## Mo2N(10-13) surface [P6_3/mmc]
r2SCAN meta-GGA results
surface energy γ: 2.87 J/m²

## HfTiMo [P3m1], (01-11) surface
r2SCAN meta-GGA results
surface energy γ: 2.05 J/m²

## Os4Ta3Li(10-10) surface [R-3m]
r2SCAN meta-GGA results
surface energy γ: 3.29 J/m²

## Hf3Rb2Te7(12-30) surface [P6_3/m]
r2SCAN+rVV10 results
remark: perhaps lowered by a distortion
surface energy γ: 0.45 J/m²